formula, space group, case, theory, remark, surface energy [J/m²]
Ca₂Al₃Si, R-3m, (10-17) slab, r²SCAN, -, 0.90
BaCu₄S₄, P-3m1, (11-21) slab, r²SCAN, -, 0.10
ThRh₂Si₂, I4/mmm, (116) slab, r²SCAN, -, 1.71
Ti₃N, R-3c, (01-12) slab, r²SCAN, -, 2.32
ErRhGe, Pnma, (201) slab, r²SCAN, -, 1.55
Y₅Si₃N₉, Cmce, (001) slab, r²SCAN, may be polar, 2.09
CuGeAsTe, R3m, (10-14) slab, RPBE, -, 0.28
La3Co2Al3, C2/m, "(001) surface, no spin", r²SCAN, -, 0.96
GaPb₂Sb, I-42d, (103) slab, r2SCAN+rVV10, -, 0.61
NaBi₃O₄Br₂, Amm2, (001) slab, r²SCAN, -, 0.32
Tl2HfTe3, P21/m, (10-1) surface, r²SCAN, -, 0.14
Zn₈TeSe₇, F-43m, (211) slab, r2SCAN+rVV10, may be polar, 0.83
Rh3Zn2Sb, P-3m1, (0001) surface, r²SCAN, -, 1.26
Hg₂Cd₃SeS₄, I-4m2, (100) slab, r2SCAN+rVV10, -, 0.47
In₃GaO₆, R-3, (21-34) slab, r²SCAN, -, 1.31
B2 LiPd, -, (310) slab, r²SCAN, -, 1.21